1. CH3CHCH2 on Al/Cu-terminated θ-CuAl2(101): rev-vdW-DF2 shortest bond from adsorbate C to surface Al 2.02 Å, longest C-H bond length within the adsorbate 1.11 Å, C-C bond length within the adsorbate 1.53 Å
2. CH3 adsorbate on Al-terminated RuAl(100) bearing 14.9 F atoms nm⁻², 1.07 nm² cell: rev-vdW-DF2 (remark: the surface itself rearranges) shortest bond from adsorbate C to surface Al 1.96 Å, C-H bond length within the adsorbate 1.10 Å